Simulation summary

[linear response in PBEsol] Pt5AlP [P4/mmm]: electron-phonon coupling λ = 0.15
[linear response in PBEsol] CaIr2SiP [I4mm]: electron-phonon coupling λ = 0.25
[linear response in PBEsol] InPb3 [R-3m]: electron-phonon coupling λ = 1.14
[linear response in PBEsol] LaScS2 [R-3m]: electron-phonon coupling λ = 0.35
[linear response in r²SCAN] Tl5Se4 [P-3m1]: electron-phonon coupling λ = 0.55
[linear response in PBEsol] AuPb [P63/mmc]: electron-phonon coupling λ = 0.49
[linear response in PBEsol] NbBeSi [P63/mmc]: electron-phonon coupling λ = 0.40
[linear response in r²SCAN] SrPdGe3 [I4mm]: electron-phonon coupling λ = 0.52
[linear response in PBEsol] YRhSi2 [Cmcm]: electron-phonon coupling λ = 0.65
[linear response in r²SCAN] CaTiPd2 [P4/mmm]: electron-phonon coupling λ = 0.31
[linear response in PBEsol] LaPd2H2 [P6/mmm]: electron-phonon coupling λ = 0.49
[linear response in PBEsol] ZrCuGeAs [P4/nmm]: electron-phonon coupling λ = 0.13
[linear response in PBEsol] CaZnPb [P63mc]: electron-phonon coupling λ = 0.16
[linear response in PBEsol] TiZn7 [Fm-3m]: electron-phonon coupling λ = 0.46
[linear response in PBEsol] LiYPt2As2 [P63/mmc]: electron-phonon coupling λ = 0.66
[linear response in PBEsol] Ba2Rh3PdH [R3m]: electron-phonon coupling λ = 0.38